Compound & Case & Theory & Remark & Core-level Ru 3d5/2 binding energy (from the Fermi level, calibrated to one measured line) [eV] & Core-level Ru 3d5/2 binding-energy shift (relative to the substrate's own line) [eV] & Initial-state part of the Ru 3d5/2 shift (relative to the substrate's own line) [eV] & Final-state (screening) part of the Ru 3d5/2 shift (relative to the substrate's own line) [eV] \\
\hline
adsorbate-free Ru (0001) facet & surface Ru atom (bonded to 9 Ru, and to Zn of the adsorbate; 0.1 Å above the adsorbate-free surface's top heavy atom; one of 2 alike) beside intact adsorbed ZnMe2, coverage 0.99 per nm² & r2SCAN ΔSCF on r2SCAN+rVV10 geometries & its lab check passed, but had no case like this; at best metastable, as a reacted form is lower & 279.72 & -0.28 & -0.24 & -0.04 \\